Formula & Symmetry & Case & measured & Method & Remark & Result \\
\hline
TaPt6Ga & P4/mmm & neutral Ta-on-Ga antisite, 32-atom cell & - & DFT-r2SCAN & - & average outward displacement of the defect's nearest neighbors -0.027 angstrom; greatest distance moved by any host atom 0.029 angstrom \\
Sr2Pd4In3Ga & P-4m2, tetragonal & potassium substitutional on strontium (K_Sr), 1 in 8 & - & DFT-r2SCAN & - & D(E) averaged from about 0.4 eV below to about 0.4 eV above E_F 0.456 states/eV per atom \\
Ni4AgAl5 & P4/mmm & (110) surface, 4.1 Å film & - & DFT (LDA) & doubtful: it includes the strain energy of another functional's geometry & surface energy σ 1.8 J m-2 \\
FeNi4Zn3 & P4/mmm, tetragonal & platinum substitutional on nickel (Pt_Ni) (next to 4 Ni and 8 Zn), 25% Pt & - & DFT-PBEsol & - & a-axis length 2.714 angstrom; unit cell dimension c 13.06 angstrom; average distance from the dopant site to its 12 nearest neighbors 2.676 angstrom; relative change in volume per atom 6.437 % \\
NiAl7 & Fm-3m, cubic & silicon substitutional on aluminum (Si_Al) (next to 12 Al), 1 in 28 & - & MS-PBEl & doubtful: it includes the strain energy of another functional's geometry & energy of substitution 0.4 eV \\
AuAl & Pnma, orthorhombic & - & - & BEEF-vdW & doubtful: it relaxed to a cell whose proportions differ from the given one's by over 8% & average volume per atom 18 Å³ per atom \\
CsRbNaAs & P63mc, hexagonal & - & - & DFT (LDA) & doubtful: the gap is so narrow that the bands may be crossed or inverted & calculated bandgap 0.1 eV \\
Pd3Cu & - & (0001)-oriented film, about 9 Å thick & - & DFT-PBEsol & - & a-axis length 5.364 angstrom; average nearest-neighbor distance 2.662 angstrom; height difference Δz between the highest and lowest atoms 6.641 angstrom \\
La2Lu4IrTe2 & Amm2 & - & - & DFT-HSE06 & - & E_f -0.8 eV atom⁻¹ \\
indium phosphide & - & hafnium substitutional on indium (Hf_In), 1 in 16 & undoped InP (zincblende, F-43m): band gap = 1.42 eV (0 K) & DFT-r2SCAN & - & calculated largest spacing between adjacent energy levels near the Fermi level 1.315 eV; calculated energy gap between occupied and unoccupied states 0.000 eV \\
Zr4CN3 (110) & P4/mmm, tetragonal & 6.9 Å film & - & HSEsol & - & calculated bandgap 0.0 eV \\
Hf4SnGe & P4/mcc & neutral H interstitial, 24-atom cell, from the pure elements & - & r²SCAN+SOC & doubtful: it includes the strain energy of another functional's geometry & E_form -1.0 eV \\